First-principles data

Task: estimate the PBEsol result for Si_Hf in a stack of (010)-oriented m-HfO2 between (001)-oriented TiN electrodes with an O excess of 3.7 nm⁻² (3.6 Å from the electrode's outer plane at interface 1, in the monoclinic HfO2, at a site bonded to 6 O, 9.4×10¹³ per cm²) (remark: one site in one model; includes a wider rearrangement of the stack; not checked against measurements).
Answer: energy of formation with respect to silicon and hexagonal close-packed hafnium, evaluated at the electrode Fermi level 2.52 eV